Calculations on the reaction Si-N + H2S → Si-SH + H-N of one molecule with one Si-N bond in amorphous SiOCN with 11% H (modelled as Si40O40N18C10H14) (at one 1.72 Å bond picked for a low transition state, with the attacked Si bonded to 1 O and 3 N, and the leaving N to 1 H and 2 Si at angles of 116° and 116° to the bond) with PBE0-D3(BJ) on r2SCAN+rVV10 geometries (remark: barely checked against measurements; the glass is a bond-switching model; probably about 0.2 eV too low, to judge by coupled cluster on molecules; the attacked bond doesn't fully break) yield a transition-state energy (relative to the free gas and the empty glass) of 0.06 eV and an activation barrier (from the molecule's lowest state beside the bond) of 0.65 eV.